Calculated properties

Formula & Symmetry & Functional & ΔEf [eV atom⁻¹] \\
\hline
Ca2(O2)F2 & P-3m1 & r2SCAN+rVV10 & -3.17 \\
Ta2MnAl3 & R-3m & r²SCAN & -0.36 \\
Nb2W3Mo4 & P-3m1 & r²SCAN & -0.10 \\
LiRhO2 & Fd-3m & r2SCAN+rVV10 & -1.45 \\
Be8Ge7CAs4P12 & P1 & r2SCANh & -0.24 \\
Mg5Al7O16 & P2/m & r²SCAN & -3.11 \\
BaAg2GeS4 & I-42m & r²SCAN & -0.93 \\
Ba2SrTeO6 & R-3 & r²SCAN & -2.56 \\
Hf8SnTe7Se32 & C2/m & vdW-DF-cx & -0.67 \\
Y11MoF36 & P1 & r²SCAN & -4.27 \\
Ni5Rh6 & P-1 & r2SCAN+rVV10 & 0.04 \\
Al2WO6 & Pbcn & r²SCAN & -2.84 \\